Crystal, Symmetry, Functional, Result
Ni₁₂MnHf₃, "P4/mmm, no. 123", r²SCAN, mean Bader basin volume (Hf) 11.9 Å³; mean Bader basin volume (Mn) 10.3 Å³; mean Bader basin volume (Ni) 12.5 Å³
Pd2Au6Sn, P42/mnm, r²SCAN, mean Bader charge (Pd) -0.09 e; mean Bader charge (Au) -0.13 e; mean Bader charge (Sn) 0.95 e